Simulation summary

## chromium triiodide, free-standing 2D crystal
HISS results
VBM depth below vacuum: 6.76 eV

## BiCaKO5Sr in Imm2
hybrid DFT (HSE06) results
formation enthalpy: -1.91 eV/atom

## AgAu2CuGe8P8 in P2
DFT (PBEsol) results
volume per atom: 18.5 Å³/atom

## As5La in P21/m, phosphorus replacing arsenic (5-fold site), 1 in every 30 substituted
SG4 results
calculated highest occupied to lowest unoccupied eigenvalue gap: 0.000 eV

## Ga3NiRh2 in P4/mmm, aluminum replacing gallium (14-fold site), 1 in every 12 substituted
vdW-DF2 results
remark: doubtful: it includes the strain energy of another functional's geometry
substitutional energy: -1.23 eV

## Mg8C8GeN15 in R3m, close pair
DFT (r2SCAN) results
a-axis lattice constant: 13.47 angstrom
unit-cell edge length c: 14.16 angstrom
shortest Ge···Ge pair distance d_min: 3.737 angstrom

## Cu4MnSe2Te2 in C2
DFT (r2SCAN) results
net spin moment: 0.38 μB/atom

## Al9BaPd2 in P6/mmm, platinum replacing palladium, 1 in every 4 substituted
DFT (r2SCAN) results
mean density of states in a window of roughly ±0.4 eV centred on EF: 0.337 states/eV per atom

## monoclinic InVO4 in C2/m, Nb substituting for In (site 2 of 2), 1 in 4
r2SCAN+D3(BJ)-ATM results
calculated widest band gap in the vicinity of the Fermi level: 2.438 eV
calculated highest occupied to lowest unoccupied eigenvalue gap: 0.291 eV

## Rh2V in Fmmm
hybrid DFT (HSE06) results
calculated VBM–CBM gap: 0.00 eV

## CuBC4N4 in P-43m, Ga substituting for C, 1 in 16
DFT (PBEsol) results
total spin magnetic moment of the cell: 0.999 Bohr magnetons
maximum local spin moment: 0.373 Bohr magnetons

## Cd7S3SeTe3 in R3m, neutral Te vacancy (site 3 of 3), 42-atom cell, from the pure elements
hybrid DFT (HSE06) results
remark: doubtful: it includes the strain energy of another functional's geometry
defect formation enthalpy ΔHf: 2.44 eV